Simulation summary

Compound; Functional; Remark; Standard deviation over sites of the filled Kohn-Sham defect level (charge -1, as a hydroxyl beside two trapped electrons) [eV]
hydrogen interstitial in melt-quenched amorphous InGaZnO4 (3 K/ps); HSE06; "a learned potential made the glass; not checked against measurements; leaves out levels buried in the valence band; some of its traps are shallow in r2SCAN, and may ionise in a larger cell"; 0.47